Calculations on an O vacancy (charge 0; 0.3 Å into the Si from the interface; nearest its centre are Si at 1.3 Å, Si at 1.4 Å and O at 2.1 Å) in a stack of (001)Si/SiO₂ structure with PBEsol on HSE06 geometries (remark: atoms' shifts narrowly missed their lab check; one small model of the interface) yield a defect-induced Si 2p core-level binding energy shift (initial-state approximation, single atom at 3.3 Å from the defect centre, lower-valued of 2 groups there) of 0.04 eV, a defect-induced ΔEB(Si 2p) (initial state, one atom 3.3 Å from the defect center, higher of 2 distinct values there) of 0.13 eV, a defect-induced initial-state O 1s core-level shift for one atom 3.5 Å from the defect center of 0.02 eV, a defect-induced initial-state Si 2p core-level shift for one atom 3.6 Å from the defect center of -0.09 eV, a defect-induced initial-state O 1s core-level shift for one atom 3.6 Å from the defect center of 0.01 eV and a defect-induced initial-state Si 2p core-level shift for one atom 3.7 Å from the defect center of -0.06 eV.